{"compound": "WTi3O8", "space_group": "P2/m", "method": "vdW-DF2", "N(E) within ~0.4 eV of E_F [states/eV per atom]": 0.483}
{"compound": "Ti2Rh5Si", "space_group": "Pbam", "system": "tantalum dopant on a titanium site (TaTi), 12.5% Ta", "method": "MS-PBEl", "N(E) within ~0.4 eV of E_F [states/eV per atom]": 0.355}
{"compound": "NaSr4B3N6", "space_group": "Im-3m", "system": "neutral missing nitrogen atom (VN), 28-atom cell", "method": "DFT (PBEsol)", "net spin magnetic moment per cell [Bohr magnetons]": 0.924, "maximum site-projected spin moment [Bohr magnetons]": 0.068}
{"compound": "Ca2PdIn(110) surface", "space_group": "P4/mmm", "system": "9.9 Å film", "method": "r2SCAN+SOC", "calculated E_g [eV]": 0.00}
{"compound": "Hf2GeAs3", "space_group": "P-4m2", "system": "neutral missing arsenic atom (VAs) (8-fold site), 24-atom cell, from the pure elements", "method": "AM05", "remark": "doubtful: it includes the strain energy of another functional's geometry", "E_f [eV]": 1.75}
{"compound": "Ti2PtSe6", "space_group": "P-31m", "method": "rev-vdW-DF2", "incompressibility [GPa]": 34}
{"compound": "La4SbSe2S(110) surface", "space_group": "Imma", "system": "6.1 Å film", "method": "PET-OMat-S (machine-learned potential)", "surface energy [J m⁻²]": 0.45}
{"compound": "Co3CuAl4(110) surface", "space_group": "P4/mmm", "system": "4.0 Å film", "method": "DFT-LDA", "N(E) within ~0.2 eV of E_F [states/eV per atom]": 1.076}
{"compound": "Zr6Sn2O", "space_group": "P4/mnc", "system": "neutral missing tin atom (VSn), 36-atom cell, from the pure elements", "method": "DFT (r2SCAN)", "E_f [eV]": 4.06}
{"compound": "BaPdP(11-20) surface", "space_group": "P-6m2", "system": "8.3 Å film", "method": "optPBE-vdW", "calculated E_g [eV]": 0.00}
{"compound": "ScIr6Si4", "space_group": "P-6m2", "system": "neutral missing iridium atom (VIr) (11-fold site), 33-atom cell, from the pure elements", "method": "DFT (PBEsol)", "E_f [eV]": 1.78}
{"compound": "Mn5B3", "space_group": "Fmmm", "system": "neutral missing boron atom (VB) (10-fold site), 32-atom cell, Mn-rich", "method": "BEEF-vdW", "remark": "doubtful: it includes the strain energy of another functional's geometry", "E_f [eV]": 1.63}
{"compound": "In7P3As4", "space_group": "R3", "system": "germanium dopant on an arsenic site (GeAs) (site 2 of 2), 1 in 8", "method": "r2SCAN+D3(BJ)-ATM", "remark": "doubtful", "net spin magnetic moment per cell [Bohr magnetons]": 0.250, "maximum site-projected spin moment [Bohr magnetons]": 0.043}
{"compound": "Hf2TiSiC4(11-20) surface", "space_group": "P3m1", "system": "8.5 Å film", "method": "optB88-vdW", "calculated E_g (direct) [eV]": 0.886}
{"compound": "MnCu3Al6(11-20) surface", "space_group": "P3m1", "system": "4.1 Å film", "method": "DFT (r2SCAN)", "surface energy [J m⁻²]": 1.26}
{"compound": "CaV2O6", "space_group": "C2/m", "system": "tantalum dopant on a calcium site (Ta(Ca)), 25% Ta", "method": "DFT (PBEsol)", "remark": "doubtful: the cells may differ in a second way, such as a distortion that only some of them made, so their differences needn't come from the stated change", "unit-cell edge length a [Å]": 10.65, "b-axis length [Å]": 3.498, "unit-cell edge length c [Å]": 7.184, "volumetric strain based on volume per atom [%]": -0.007}